Computed values

Within HSE, BaRu₂BiP in I4mm is found to have a calculated electronic band gap of 0.00 eV. Within vdW-DF2, BaCaAg₄Ge₂S₈ in P222 is found to have a calculated electronic band gap of 0.26 eV. Within vdW-DF2, Rh₄Co₆NiRu in P1̄ is found to have a calculated electronic band gap of 0.00 eV. Within HSE, Hg₂SnSiAs₄ in Ama2 is found to have a calculated electronic band gap of 0.00 eV. Within HSE, Ge₃Si₂C in P3m1 is found to have a calculated electronic band gap of 0.00 eV. Within PBEsol+DMFT, NbPt₂Co in P4/mmm is found to have a calculated electronic band gap of 0.00 eV. zinc tetraborate (ZnB₄O₇) in Cmcm was studied in DD-r2SCANH, where its calculated electronic band gap equals 9.49 eV. Ba₂UCoO₆ in Fm3̄m was studied in PBEsol+SOC (remark: doubtful), where its calculated electronic band gap equals 0.00 eV. Mg₂Pd₅P₂ in P4/mmm was studied in r2SCAN+rVV10, where its calculated electronic band gap equals 0.00 eV. Within PBEsol+U, TiVF6 in I4/mmm is found to have a calculated electronic band gap of 0.98 eV. Within r2SCANh, Zn4MnSe4Te in I-4 is found to have a calculated electronic band gap of 2.14 eV. Within r²SCAN, Fe₉Al₂Pt in P3̄m1 is found to have a calculated electronic band gap of 0.00 eV. Within SCAN, NaPbRhH₆ in F4̄3m is found to have a calculated electronic band gap of 2.13 eV. anti-Ruddlesden–Popper Ca₄Bi₂O ((100)-plane biaxial strain: +1.5%) was studied in SOGGA11-X, where its calculated electronic band gap equals 2.85 eV. Within DD-RSH-CAM, AlHf₂NbO₈ in I4̄m2 (-2.4% (001) biaxial strain, out-of-plane dimension fixed) is found to have a calculated electronic band gap of 5.28 eV. Within BLYP, La2Fe2Al2C in C2/m is found to have a calculated electronic band gap of 0.00 eV.